First-principles data

Task: estimate the r2SCAN meta-GGA result for La3Y5Al8O24 in Pm.
Answer: energy of formation -3.61 eV/atom

Q: What does r²SCAN+rVV10 give for Sr2NCl in R-3m?
A: The energy of formation is -1.75 eV/atom.

Task: estimate the r²SCAN+rVV10 result for Hf2ScAgS6 in P-31m.
Answer: energy of formation -1.65 eV/atom

Q: What does r2SCAN meta-GGA give for Zr2Sc2Mg2NaN3 in P-3m1?
A: The energy of formation is -1.21 eV/atom.

Task: estimate the r²SCAN+rVV10 result for CsLaTe2 in Pmmn.
Answer: energy of formation -1.70 eV/atom

Task: estimate the HSE06 hybrid DFT result for Na3AgMg4(PO4)4·4H2O in P1.
Answer: energy of formation -2.04 eV/atom

Q: What does r2SCAN meta-GGA give for CsGdF4 in P21/m?
A: The energy of formation is -3.92 eV/atom.

Q: What does r²SCANh give for Ag12PbHg6Ge5S24 in P1?
A: The energy of formation is -0.31 eV/atom.

Task: estimate the r2SCAN meta-GGA result for RbSm3Hf4Sb2Te2O24 in P-3.
Answer: energy of formation -2.69 eV/atom

Q: What does r2SCAN meta-GGA give for InAl4As5 in P21?
A: The energy of formation is -0.57 eV/atom.

Task: estimate the r2SCAN meta-GGA result for orthorhombic zinc tantalate.
Answer: energy of formation -2.77 eV/atom

Task: estimate the r2SCAN meta-GGA result for chalcopyrite-type BeSiP2.
Answer: energy of formation -0.45 eV/atom